DFT results

formula  space group  system  functional  result
Ge4Si3C (11-20) surface  P3m1  3.7 Å slab  DFT-LDA  valence band maximum below the vacuum level 5.04 eV
SrSi2  P-3m1  -  vdW-DF-cx  near-Fermi-level density of states (DOS, window half-width ≈ 0.2 eV) 0.226 states/eV per atom; mean Fermi speed 6.301 10⁵ m/s